Computed values

| Compound | System | Functional | Remark | Morse-estimated fundamental ν01 [1/cm] |
|---|---|---|---|---|
| α-cristobalite SiO2(101) with a surface NH2 density of 4.9 nm⁻² | band of the symmetric N-H stretch of weakly hydrogen-bonded NH2 bonded to Si (the higher in wavenumber of 2 such; 3 modes per cell) at the reacting site before the step N-H* + HfCl4 → N-HfCl3* + HCl, lateral cell size 1.6 nm² | r2SCAN+rVV10 | such values missed their lab check in r2SCAN+rVV10; one of several forms of this termination; rough for a hydrogen-bonded group | 3296 |